Relaxed structures from a DFT study of a Ge vacancy near the interface of SiO2 on Si0.75Ge0.25(110) strained to Si

They can include metastable forms and reference structures, such as a clean host or a free molecule. Learned potentials proposed many of the starting structures, and made any amorphous part.

A periodic cell (Ge47H12O146Si256, charge -3, net moment 1 μB), relaxed in HSE06:
461
Lattice="10.8886 11.5491 0 -10.8886 11.5491 0 -0.1192 0.8476 31.2664" pbc="T T T"
Si 1.506 4.105 0.555
Si -2.923 6.09 0.645
Si 1.507 15.645 0.564
Si -2.92 17.636 0.645
Si 2.863 6.047 0.69
Si 1.463 7.907 0.667
Si -8.158 9.887 0.741
Si 2.729 9.886 0.737
Si -9.389 11.877 0.654
Si 1.498 11.875 0.653
Si -2.953 13.722 0.664
Si 7.937 13.723 0.669
Si 2.857 17.591 0.697
Si 1.465 19.457 0.676
Si -2.828 9.948 0.813
Si 8.064 9.947 0.821
Si -7.99 13.764 0.798
Si 2.902 13.758 0.803
Si -4.185 8.042 0.856
Si 6.709 8.041 0.858
Si -4.265 11.781 0.874
Si 6.628 11.78 0.88
Si -4.203 15.695 0.861
Si 6.686 15.695 0.863
Si 0.002 0.312 2.527
Si -1.39 2.214 2.482
Si 0.018 4.135 2.467
Si -1.398 6.034 2.479
Si 0.001 11.858 2.525
Si -1.394 13.758 2.481
Si 0.017 15.676 2.471
Si -1.396 17.578 2.479
Ge 0.014 7.961 2.584
Si -1.355 9.933 2.621
Ge 0.013 19.507 2.589
Si -1.351 21.483 2.629
Si 4.024 6.053 2.725
Si -6.899 9.912 2.723
Si 3.989 9.911 2.721
Si 4.024 17.602 2.729
Ge -5.494 8 2.813
Ge 5.394 8 2.811
Si -5.544 11.806 2.804
Si 5.346 11.804 2.806
Si -6.843 13.739 2.808
Si 4.05 13.738 2.812
Ge -5.484 15.682 2.835
Ge 5.406 15.682 2.837
Si 1.281 4.173 4.502
Si -2.684 6.056 4.514
Si -2.728 13.748 4.487
Si 8.162 13.754 4.485
Si 1.282 15.715 4.504
Si -2.686 17.597 4.509
Si 2.667 6.057 4.618
Si 1.295 7.952 4.631
Ge -2.699 9.913 4.61
Ge 8.186 9.912 4.615
Si -9.653 11.827 4.56
Si -4.105 11.845 4.634
Si 1.231 11.825 4.561
Si 6.787 11.849 4.635
Si 2.667 17.601 4.62
Si 1.299 19.498 4.629
Si 6.827 7.949 4.687
Si -4.063 7.954 4.691
Ge -8.244 9.909 4.663
Ge 2.644 9.91 4.661
Ge -8.28 13.76 4.664
Ge 2.611 13.754 4.666
Si -4.029 15.684 4.683
Si 6.862 15.691 4.684
Si -0.037 0.252 6.525
Ge -1.42 2.18 6.496
Ge -0.02 4.167 6.511
Si 4.08 6.05 6.52
Si -1.394 6.105 6.487
Si -0.035 11.792 6.53
Ge -1.427 13.715 6.503
Ge -0.02 15.698 6.512
Si -1.389 17.638 6.477
Si 4.082 17.6 6.52
Si -5.451 7.977 6.593
Si -0.024 7.993 6.571
Si 5.435 7.977 6.584
Si -6.802 9.905 6.584
Si -1.384 9.896 6.596
Si 4.086 9.906 6.584
Si -5.426 11.814 6.581
Si 5.462 11.814 6.577
Ge -6.812 13.763 6.609
Ge 4.079 13.765 6.613
Si -5.418 15.702 6.575
Si 5.474 15.704 6.576
Si -0.027 19.531 6.564
Si -1.373 21.444 6.593
Ge -2.762 17.61 8.434
Si 1.336 4.12 8.498
Ge -2.759 6.083 8.453
Ge 2.716 6.068 8.492
Si -4.143 8.026 8.549
Si 1.329 8.012 8.507
Si 6.755 8.008 8.533
Si -8.149 9.879 8.517
Si -2.731 9.907 8.519
Si 2.741 9.881 8.516
Si 8.147 9.905 8.506
Ge -9.539 11.825 8.484
Si -4.102 11.812 8.512
Ge 1.337 11.819 8.501
Si 6.798 11.826 8.503
Si -2.765 13.735 8.495
Si 8.126 13.753 8.482
Si -4.116 15.65 8.511
Si 1.338 15.657 8.498
Si 6.78 15.67 8.511
Ge 2.721 17.603 8.493
Si 1.341 19.551 8.485
Si -8.185 13.782 8.552
Si 2.704 13.769 8.552
Si -1.394 2.206 10.403
Si -0.015 4.112 10.423
Ge -1.336 6.102 10.435
Si -10.925 11.832 10.447
Si -1.396 13.714 10.417
Si -0.013 15.617 10.422
Ge -1.334 17.604 10.408
Si 4.09 17.655 10.446
Si 0.02 19.571 10.437
Si -1.37 21.456 10.418
Si 4.07 6.098 10.456
Si -5.44 8.004 10.52
Si 5.437 7.987 10.482
Si 0.007 8.079 10.46
Si -6.849 9.867 10.477
Si -1.452 9.912 10.485
Si 4.049 9.863 10.478
Ge -5.463 11.809 10.49
Si -0.043 11.786 10.465
Ge 5.409 11.823 10.453
Si -6.871 13.745 10.482
Si 4.013 13.761 10.488
Ge -5.475 15.677 10.48
Ge 5.423 15.687 10.478
Si -2.751 13.681 12.346
Si 8.134 13.766 12.327
Si 1.318 4.134 12.365
Ge -2.754 6.127 12.423
Ge 2.635 6.128 12.365
Si 6.755 7.986 12.437
Si -4.081 8.115 12.444
Si -8.176 9.906 12.425
Si 2.705 9.913 12.4
Ge 8.162 9.904 12.388
Si -4.033 11.718 12.409
Si -9.536 11.815 12.36
Si 1.308 11.787 12.411
Si 6.784 11.849 12.41
Si 2.658 13.707 12.399
Si -8.214 13.756 12.404
Si -4.084 15.607 12.419
Si 1.322 15.634 12.362
Si 6.808 15.685 12.424
Ge -2.751 17.584 12.39
Ge 2.676 17.607 12.364
Si 1.316 19.572 12.406
Si 1.242 8.088 12.478
Ge -2.46 9.891 12.7
Ge -1.345 2.29 14.243
Ge -1.29 13.524 14.234
Si -0.019 4.292 14.29
Ge 4.089 6.072 14.327
Si -1.313 6.308 14.32
Ge -0.119 11.268 14.326
Si -5.417 11.809 14.317
Si 5.408 11.822 14.318
Si -6.803 13.695 14.288
Si 4.051 13.722 14.295
Si -5.472 15.621 14.312
Si -0.016 15.582 14.29
Si 5.42 15.624 14.316
Si -1.334 17.552 14.298
Ge 4.126 17.641 14.329
Si -0.032 19.504 14.341
Ge 0.01 23.363 14.34
Si 5.42 8.039 14.382
Si -5.418 8.051 14.4
Si -0.171 8.434 14.395
Si -6.831 9.923 14.381
Si 4.017 9.917 14.383
Si -1.389 21.414 14.368
Si -2.612 9.831 16.045
Si 1.469 4.137 16.112
Si 1.465 15.621 16.126
Ge -2.818 6.113 16.173
Si 2.677 6.117 16.243
Si 8.074 9.902 16.24
Si -4.046 11.688 16.232
Si 6.76 11.826 16.236
Si -8.103 13.742 16.227
Ge -2.676 13.667 16.22
Si 2.757 13.672 16.24
Ge 8.196 13.754 16.246
Si -4.117 15.59 16.215
Si 6.764 15.669 16.227
Ge -2.811 17.581 16.17
Si 2.728 17.566 16.247
Si 1.257 8.026 16.289
Si 1.314 11.81 16.258
Si -9.518 11.863 16.314
Ge 1.319 19.518 16.338
Si 6.695 8.005 16.369
Si -4.159 8.107 16.412
Si -8.172 9.93 16.352
Si 2.687 9.903 16.376
Si 0.194 4.213 18.021
Si -1.355 5.967 18.012
Si 0.187 15.715 18.035
Si -1.36 17.469 18.018
Si -1.209 2.341 18.138
Si -1.552 9.969 18.098
Si -5.405 11.763 18.15
Si -1.219 13.841 18.132
Si -1.47 21.526 18.138
Si 4.036 5.979 18.152
Si -0.212 8.016 18.176
Si -0.042 11.768 18.202
Si 5.448 11.788 18.191
Si -6.743 13.709 18.16
Si 4.13 13.732 18.167
Si -5.429 15.644 18.162
Si 5.465 15.659 18.183
Si 4.04 17.526 18.184
Si -0.231 19.518 18.21
Si -0.029 23.374 18.225
Si -5.617 7.946 18.337
Si 5.283 7.939 18.346
Si -6.894 9.976 18.362
Si 3.992 9.967 18.358
O -2.243 5.512 19.344
H -7.656 13.716 19.343
O -2.261 17.04 19.341
H 3.232 13.733 19.36
O -2.237 14.291 19.364
O 8.668 14.311 19.376
O 1.047 4.336 19.45
O 3.158 5.917 19.548
O 8.547 10.127 19.541
O -4.467 11.712 19.514
O 6.428 11.722 19.523
O -4.489 15.657 19.531
O 6.418 15.664 19.542
O 1.023 15.876 19.473
O -2.326 10.121 19.575
O -10.056 11.599 19.616
O 0.829 11.572 19.602
O 3.128 17.464 19.556
O -7.775 10.301 19.742
O 3.114 10.267 19.746
O -4.819 7.68 19.789
O 6.102 7.67 19.782
Si -2.898 4.141 19.892
Si -2.916 15.662 19.885
Si 1.921 5.328 20.384
Si 0.285 7.92 20.447
Si -3.46 10.858 20.432
Si 7.433 10.863 20.435
Si 1.902 16.869 20.399
Si 1.745 10.639 20.542
Si 0.284 19.472 20.482
Si -9.132 10.659 20.552
O 1.047 6.562 20.944
O 1.057 9.248 20.995
O 1.032 18.107 20.966
O 1.067 20.809 20.969
H -1.03 7.915 21.121
H -1.026 19.492 21.161
Si -4.783 8.202 21.303
Si 6.13 8.19 21.299
O -4.233 9.719 21.296
O 6.68 9.708 21.287
O -2.631 4.135 21.467
O -2.831 11.899 21.508
O 8.079 11.895 21.504
O -2.651 15.672 21.462
O 2.467 4.507 21.662
O 2.458 16.056 21.677
O 1.916 11.443 21.941
O -8.96 11.459 21.946
O -6.256 8.234 22
O 4.659 8.223 21.994
O -3.914 7.229 22.294
O -3.886 18.768 22.285
O 3.052 13.643 22.574
O -7.827 13.65 22.587
O -5.965 15.519 22.561
O 4.921 15.503 22.559
Si -7.562 15.238 22.718
Si 3.325 15.228 22.721
Si -2.185 4.602 22.917
Si -2.19 16.138 22.908
O -1.721 6.158 23.01
Si -3.217 12.374 22.993
Si 7.69 12.374 22.991
O 6.59 13.547 23.006
O -4.301 13.56 23.012
O -1.706 17.69 23.003
Si -8.835 12.523 23.145
Si 2.045 12.515 23.131
O -0.953 3.716 23.447
O -0.964 15.243 23.433
Si -2.798 7.278 23.478
Si -2.776 18.815 23.475
O 0.681 1.683 23.64
Si -6.438 8.343 23.598
Si 4.479 8.342 23.594
O 0.666 13.211 23.627
Si -4.827 14.966 23.581
Si 6.065 14.955 23.577
O -2.474 8.871 23.657
O -2.442 20.404 23.657
O -3.547 4.376 23.79
O 7.021 11.148 23.77
O -3.902 11.159 23.776
O -1.89 12.801 23.791
O 9.01 12.822 23.781
O -3.547 15.934 23.793
O -7.673 9.291 23.978
O 3.273 9.327 23.962
H 0.432 9.585 24.13
Si -0.703 2.293 24.174
O 4.108 6.884 24.209
Si -0.714 13.826 24.168
O 4.101 18.425 24.212
O 2.922 4.061 24.255
O -5.069 8.913 24.262
O 5.86 8.894 24.252
O 2.923 15.591 24.26
Si -3.667 9.712 24.401
Si 7.255 9.702 24.398
O 2.639 11.773 24.448
O -8.229 11.781 24.459
H 0.427 20.716 24.695
O 0.8 21.58 24.865
O -3.069 6.856 25.043
O 0.847 9.848 24.952
Si -8.494 10.267 24.969
Si 2.413 10.253 24.968
O -5.56 14.829 25.029
O 5.333 14.82 25.027
O -3.044 18.396 25.041
Si 3.89 15.347 25.541
Si -7.004 15.358 25.539
Si 3.596 6.706 25.737
Si 3.602 18.249 25.743
O -0.787 2.545 25.782
O 1.998 6.951 25.848
O -0.786 14.087 25.777
O 2 18.506 25.862
O -3.291 9.941 25.956
O 7.624 9.932 25.955
O -0.618 7.129 26.143
O -0.597 18.697 26.142
O -1.867 4.878 26.336
O 4.002 5.242 26.29
Si -2.099 6.476 26.285
O -1.826 16.432 26.344
O 3.998 16.781 26.29
Si -2.079 18.026 26.288
O -7.991 10.036 26.499
O 2.903 10.056 26.502
H -4.248 12.26 26.471
H 6.674 12.254 26.465
O -7.636 14.25 26.512
O 3.265 14.238 26.518
O -6.526 7.836 26.588
O 4.356 7.846 26.58
Si 0.797 7.065 26.918
Si 0.807 18.596 26.945
Si -1.433 3.452 26.957
Si -4.112 10.898 26.985
Si 6.794 10.89 26.978
Si -1.423 14.993 26.957
O -5.554 10.249 27.213
O 5.346 10.25 27.186
Si -6.805 9.267 27.287
Si 4.088 9.277 27.281
O -2.778 7.041 27.636
O -2.758 18.591 27.637
O -2.745 14.358 27.654
O 8.145 14.35 27.662
O -9.498 12.876 27.821
O 1.397 12.868 27.82
O 0.892 5.81 27.913
O 1.005 8.338 27.877
Si -8.229 13.86 27.949
O 0.887 17.336 27.923
O 1.009 19.874 27.896
Si 2.668 13.847 27.953
O -0.397 3.628 28.189
O -0.388 15.151 28.193
O -3.379 10.917 28.421
O 7.511 10.902 28.423
O -0.996 12.047 28.575
O 9.891 12.044 28.579
O 2.183 3.664 28.701
O -1.194 9.452 28.736
O 2.192 15.2 28.706
O -1.189 20.999 28.739
Si 0.804 4.499 28.82
O -7.031 8.879 28.845
O 3.873 8.896 28.842
O -7.127 13.079 28.841
O 3.768 13.066 28.847
Si 0.807 16.022 28.831
O -3.493 4.961 28.946
O -3.493 16.515 28.938
Si -3.468 6.559 29.007
Si -10.326 12.136 28.989
Si 0.564 12.135 28.989
Si -3.42 14.92 29.018
Si 7.471 14.916 29.024
Si -3.461 18.111 29.004
O -4.979 7.137 29.097
Si 0.37 9.199 29.065
O 1.13 10.627 29.143
Si -1.943 10.838 29.102
Si 8.947 10.834 29.107
O -4.943 14.415 29.106
O 5.947 14.411 29.111
O -4.969 18.698 29.089
Si 0.374 20.75 29.076
O 1.133 22.177 29.138
Si -6.128 7.989 29.861
Si 4.77 7.998 29.856
Si -6.083 13.644 29.936
Si 4.81 13.637 29.941
O -2.583 6.998 30.301
O -2.571 14.485 30.337
O 8.319 14.481 30.343
O -2.577 18.546 30.302
O 0.565 4.869 30.375
O -10.204 12.88 30.419
O 0.688 12.884 30.416
O 0.565 16.4 30.382
O 0.502 8.527 30.524
O 0.501 20.081 30.535
O 3.78 7.002 30.66
O -2.057 10.931 30.701
O 8.834 10.925 30.706
O 3.772 18.541 30.667
O -5.376 12.484 30.804
O 5.52 12.479 30.81
O -5.375 8.999 30.867
O 5.524 9.004 30.866
H -7.334 10.754 30.867
H 3.555 10.756 30.865
O -6.902 14.621 30.926
O 3.988 14.614 30.929
H -5.293 16.584 31.008
H 5.594 16.579 31.011
